r2SCAN meta-GGA run on VFeGaC [P-3m1] finished: field gradient Vzz (Ga) = -10.8 ×10²¹ V/m², field gradient's asymmetry (Ga) = 0.05, quadrupole coupling size (Ga) = 44.7 MHz, highest NQR line (Ga) = 22.4 MHz
r2SCAN meta-GGA run on NaCuMnSe2S [Cmcm] finished: field gradient Vzz (Se) = -12.1 ×10²¹ V/m², field gradient's asymmetry (Se) = 0.15, field gradient Vzz (S) = 7.03 ×10²¹ V/m², field gradient's asymmetry (S) = 0.62, quadrupole coupling size (S) = 11.8 MHz, highest NQR line (S) = 6.26 MHz
r2SCAN meta-GGA run on YAuAl [Pnma] finished: field gradient Vzz (Y) = 2.96 ×10²¹ V/m², field gradient's asymmetry (Y) = 0.49, field gradient Vzz (Al) = 1.84 ×10²¹ V/m², field gradient's asymmetry (Al) = 0.13, quadrupole coupling size (Al) = 6.54 MHz, highest NQR line (Al) = 1.95 MHz
r2SCAN meta-GGA run on LaNpSn6 [P4/mmm] finished: field gradient Vzz (La) = 1.23 ×10²¹ V/m², field gradient's asymmetry (La) = 0.39, quadrupole coupling size (La) = 6.13 MHz, highest NQR line (La) = 1.29 MHz
r2SCAN meta-GGA run on HoMgSn [I4/mmm] finished: field gradient Vzz (Mg) = 0.47 ×10²¹ V/m², field gradient's asymmetry (Mg) = 0.23, quadrupole coupling size (Mg) = 2.28 MHz, highest NQR line (Mg) = 0.677 MHz, field gradient Vzz (Sn) = 6.53 ×10²¹ V/m², field gradient's asymmetry (Sn) = 0.00
r2SCAN+U run on Pb2CrF7 [P21/c] finished: field gradient Vzz (Cr) = -0.95 ×10²¹ V/m², field gradient's asymmetry (Cr) = 0.97, quadrupole coupling size (Cr) = 3.43 MHz, highest NQR line (Cr) = 1.96 MHz
r2SCAN meta-GGA run on Pd2PtAg6 [C2/m] finished: field gradient Vzz (Pd) = 0.81 ×10²¹ V/m², field gradient's asymmetry (Pd) = 0.70, quadrupole coupling size (Pd) = 13.0 MHz, highest NQR line (Pd) = 3.61 MHz
r2SCAN meta-GGA run on double perovskite La2MgIrO6 finished: field gradient Vzz (La) = -10.4 ×10²¹ V/m², field gradient's asymmetry (La) = 0.59, quadrupole coupling size (La) = 51.7 MHz, highest NQR line (La) = 10.7 MHz, field gradient Vzz (Mg) = 0.53 ×10²¹ V/m², field gradient's asymmetry (Mg) = 0.83
r2SCAN meta-GGA run on SrYAlS4 [P21/m] finished: field gradient Vzz (Sr) = -4.33 ×10²¹ V/m², field gradient's asymmetry (Sr) = 0.62, quadrupole coupling size (Sr) = 31.9 MHz, highest NQR line (Sr) = 5.15 MHz, field gradient Vzz (Y) = 7.43 ×10²¹ V/m², field gradient's asymmetry (Y) = 0.72
r2SCAN+rVV10 run on C6H6N2O2S [P21/c] finished: field gradient Vzz (S) = -21.8 ×10²¹ V/m², field gradient's asymmetry (S) = 0.88, quadrupole coupling size (S) = 36.5 MHz, highest NQR line (S) = 20.5 MHz
r2SCAN+rVV10 run on C6H5IO [P21/c] finished: field gradient Vzz (O) = 13.0 ×10²¹ V/m², field gradient's asymmetry (O) = 0.72, quadrupole coupling size (O) = 8.06 MHz, highest NQR line (O) = 2.23 MHz, field gradient Vzz (I) = -135 ×10²¹ V/m², field gradient's asymmetry (I) = 0.53
r2SCAN meta-GGA run on dugganite-type Pb3Zn3V2TeO14 finished: field gradient Vzz (V) = -1.59 ×10²¹ V/m², field gradient's asymmetry (V) = 0.00, quadrupole coupling size (V) = 2.00 MHz, highest NQR line (V) = 0.430 MHz, field gradient Vzz (Te) = 0.56 ×10²¹ V/m², field gradient's asymmetry (Te) = 0.00
r2SCAN meta-GGA run on Ba5Zn5Ga2 [C2/m] finished: field gradient Vzz (Ga) = -4.53 ×10²¹ V/m², field gradient's asymmetry (Ga) = 0.46, quadrupole coupling size (Ga) = 18.7 MHz, highest NQR line (Ga) = 9.69 MHz
r2SCAN meta-GGA run on La2Ni4SnP3 [P-4m2] finished: field gradient Vzz (La) = 5.89 ×10²¹ V/m², field gradient's asymmetry (La) = 0.97, quadrupole coupling size (La) = 29.3 MHz, highest NQR line (La) = 5.65 MHz, field gradient Vzz (Sn) = -26.1 ×10²¹ V/m², field gradient's asymmetry (Sn) = 0.00
r2SCAN meta-GGA run on Hf2TiInC [P4/mmm] finished: field gradient Vzz (Hf) = -53.4 ×10²¹ V/m², field gradient's asymmetry (Hf) = 0.06, quadrupole coupling size (Hf) = 4355 MHz, highest NQR line (Hf) = 933 MHz, field gradient Vzz (Ti) = -12.2 ×10²¹ V/m², field gradient's asymmetry (Ti) = 0.00
r2SCAN meta-GGA run on Sc8MgIr2 [C2/m] finished: field gradient Vzz (Mg) = 0.98 ×10²¹ V/m², field gradient's asymmetry (Mg) = 0.80, quadrupole coupling size (Mg) = 4.73 MHz, highest NQR line (Mg) = 1.29 MHz
r2SCAN meta-GGA run on Y2Ir2Zn3 [C2/m] finished: field gradient Vzz (Y) = -6.61 ×10²¹ V/m², field gradient's asymmetry (Y) = 0.34
r2SCAN meta-GGA run on TiPd5Au2 [I4/mmm] finished: field gradient Vzz (Ti) = -0.56 ×10²¹ V/m², field gradient's asymmetry (Ti) = 0.00, quadrupole coupling size (Ti) = 3.33 MHz, highest NQR line (Ti) = 0.714 MHz
r2SCAN meta-GGA run on InNb6Te8 [P-6] finished: field gradient Vzz (In) = -6.05 ×10²¹ V/m², field gradient's asymmetry (In) = 0.00, quadrupole coupling size (In) = 113 MHz, highest NQR line (In) = 18.8 MHz
r2SCAN+rVV10 run on La3Sb2Te [Immm] finished: field gradient Vzz (Sb) = 1.14 ×10²¹ V/m², field gradient's asymmetry (Sb) = 0.84, quadrupole coupling size (Sb) = 15.0 MHz, highest NQR line (Sb) = 4.06 MHz, field gradient Vzz (Te) = -2.07 ×10²¹ V/m², field gradient's asymmetry (Te) = 0.81
r2SCAN meta-GGA run on YMg2SnN [P4/mmm] finished: field gradient Vzz (Y) = -16.4 ×10²¹ V/m², field gradient's asymmetry (Y) = 0.00, field gradient Vzz (Mg) = -3.03 ×10²¹ V/m², field gradient's asymmetry (Mg) = 0.35, quadrupole coupling size (Mg) = 14.6 MHz, highest NQR line (Mg) = 4.27 MHz
r2SCAN+U run on CsTi(SO4)2 [P-1] finished: field gradient Vzz (Cs) = 5.25 ×10²¹ V/m², field gradient's asymmetry (Cs) = 0.11, quadrupole coupling size (Cs) = 0.435 MHz, highest NQR line (Cs) = 0.093 MHz, field gradient Vzz (Ti) = 8.25 ×10²¹ V/m², field gradient's asymmetry (Ti) = 0.23
r2SCAN meta-GGA run on La2Pt9Zn [Cmmm] finished: field gradient Vzz (La) = 15.4 ×10²¹ V/m², field gradient's asymmetry (La) = 0.19, quadrupole coupling size (La) = 76.7 MHz, highest NQR line (La) = 16.4 MHz, field gradient Vzz (Zn) = 7.82 ×10²¹ V/m², field gradient's asymmetry (Zn) = 0.55
r2SCAN+rVV10 run on BaSr2CaSe4 [P2/m] finished: field gradient Vzz (Ba) = -1.93 ×10²¹ V/m², field gradient's asymmetry (Ba) = 0.20, quadrupole coupling size (Ba) = 11.0 MHz, highest NQR line (Ba) = 5.54 MHz, field gradient Vzz (Ca) = 0.27 ×10²¹ V/m², field gradient's asymmetry (Ca) = 0.36